When La7ReCl12 in No. 148 is calculated with r2SCAN+rVV10, the magnetic moment is 0.0 μB/atom.

We ran DFT-r2SCAN on Ba6AuP in No. 163 and found that its magnitude of the Au quadrupole coupling constant is 17.6 MHz, its highest NQR transition frequency for Au is 8.78 MHz and its phosphorus electric field gradient (Vzz) is -0.61 ×10²¹ V/m².

We ran DFT-r2SCAN on MgAuZn in No. 107 and found that its magnitude of the Au quadrupole coupling constant is 207 MHz and its highest NQR transition frequency for Au is 104 MHz.

We ran r2SCAN with spin–orbit coupling on Hf2N2Se in No. 194 (remark: The undoped crystal's own electrons and holes change the coefficient by 10 μV/K or more up to 10¹⁸ per cm³ at 900 K, and the second set's often at heavier doping and lower temperature too. Those values hang on the gap, and on giving electrons and holes the same relaxation time. r2SCAN usually makes a gap too narrow. HSE06 gives these bands a gap of 1.42 eV) and found that its undoped Seebeck coefficient α at 600 K (scattering rate ∝ DOS) is -23 μV K⁻¹.

When CrSbO4 in Cmmm is calculated with r2SCAN with spin–orbit coupling, the MAE density is 0.097 MJ/m³ and the magneto-crystalline anisotropy energy E_MCA is 0.039 meV per magnetic atom.

We ran r2SCAN with spin–orbit coupling on Fe2PdP in No. 63 and found that its m_orb(Fe) for M ∥ [1 −3 0] is 0.053 μB, its m_orb(Pd) for M ∥ [1 −3 0] is 0.003 μB and its orbital moment μL of Fe for spins parallel to the c axis is 0.041 μB.

When Ti3MoIr2 in No. 65 is calculated with DFT-r2SCAN, the iridium electric field gradient (Vzz) is 18.4 ×10²¹ V/m² and the EFG asymmetry parameter η at the Ir site is 0.03.

When VMoIrPt in No. 47 is calculated with DFT-r2SCAN, the molybdenum electric field gradient (Vzz) is 1.14 ×10²¹ V/m².

We ran DFT-r2SCAN on V2RhAl2 in No. 139 and found that its E above hull is 54 meV atom⁻¹.

We ran DFT-r2SCAN on Ir-193 Mossbauer data on Sc2IrGa in No. 123 and found that its Mössbauer quadrupole splitting of iridium is 0.71 mm/s, its iridium electric field gradient (Vzz) is 4.59 ×10²¹ V/m² and its EFG asymmetry parameter η at the Ir site is 0.00.

When n-type carriers in SrP8N14 in No. 63 is calculated with HSE06 with spin–orbit coupling, the S at carrier concentration 1e+18 cm⁻³ and T = 300 K is -500 μV K⁻¹, the S at carrier concentration 1e+19 cm⁻³ and T = 300 K is -304 μV K⁻¹, the S at carrier concentration 1e+20 cm⁻³ and T = 300 K is -125 μV K⁻¹ and the S at carrier concentration 1e+21 cm⁻³ and T = 300 K is -35 μV K⁻¹.

We ran r2SCAN with HSE06 band edges on a Ti_i center in rutile (TiO2) (remark: further charges may be stable) and found that its Eem (radiative h⁺ capture, initial charge +3) is 2.25 eV.